Calculated properties

The metal atom (of those within 4 Å) whose 1s level changes most at an O vacancy (charge +2) in amorphous indium gallium oxide with an atomic In:Ga ratio of 3:1 was studied in HSE06 on r2SCAN geometries (remark: such values missed their lab check, which had only other elements; a learned potential made the glass; some sites aren't minima in HSE06; some sites include a lasting rearrangement of the glass), where its mean magnitude of the ¹¹⁵In quadrupolar coupling constant C_Q over the 5 sites coordinated by 6 O equals 196 MHz.
Within DFT (r2SCAN), a complex of substitutional Ta on the Zr site and substitutional Sr on the Zr site in m-ZrO2 (ground-state structure at each charge state q) (remark: the supercell may bias an open shell's anisotropy; not checked against measurements) is found to have a formation energy shift per percent of tensile biaxial (001) strain, q = -2, at EF = EV of -246 meV/% and a linear coefficient of E_f(ε) for uniaxial stress in the [100] direction, ε > 0 in tension, charge state -2, εF at the VBM of -134 meV/%.